Computed values

With rVV10, we obtain for Ca2LaN2 (R-3m) a lowest optical phonon at the zone centre (negative if imaginary) of 60.17 cm⁻¹.
Calculations on Ga5AlN6 (Cmmm) (+1% biaxial strain in the (001) plane) with r²SCAN yield a lowest optical phonon at the zone centre (negative if imaginary) of 146.6 cm⁻¹, a mean electronic relative permittivity of 6.886 and a long-wavelength refractive index (mean over directions) of 2.624.
Calculations on Ru3Ga (I4/mmm) (on the lattice of Mn3Ga) with PBEsol yield a lowest optical phonon at the zone centre (negative if imaginary) of 173.7 cm⁻¹.
Calculations on Mg4ZnSn (P4/mmm) with rVV10 yield a lowest optical phonon at the zone centre (negative if imaginary) of 74.80 cm⁻¹.
With SevenNet-0 (machine-learned potential), we obtain for Rb2KIrO6 (Fm-3m) a lowest optical phonon at the zone centre (negative if imaginary) of -81.52 cm⁻¹.
With r²SCAN, we obtain for AgMg3Zn2 (Amm2) a lowest optical phonon at the zone centre (negative if imaginary) of 79.70 cm⁻¹.
With PET-OMat-S (machine-learned potential), we obtain for CsRbSe (P42/mmc) a lowest optical phonon at the zone centre (negative if imaginary) of 34.80 cm⁻¹.
Calculations on MgLa3O (Pm-3m) with vdW-DF2 yield a lowest optical phonon at the zone centre (negative if imaginary) of 85.08 cm⁻¹.
With HSE06, we obtain for Zr2MoAu (Fm-3m) (on the lattice of Ti2MoAu) a lowest optical phonon at the zone centre (negative if imaginary) of 181.4 cm⁻¹.
With MACE-MPA-0 (machine-learned potential), we obtain for TiVW (P4/nmm) a lowest optical phonon at the zone centre (negative if imaginary) of 62.91 cm⁻¹.
Calculations on ZnGa3Al4 (Imm2) with PBEsol yield a lowest optical phonon at the zone centre (negative if imaginary) of 28.50 cm⁻¹.
Calculations on CuCd (Pnma) (on the lattice of PdCd) with SevenNet-0 (machine-learned potential) yield a lowest optical phonon at the zone centre (negative if imaginary) of 45.54 cm⁻¹.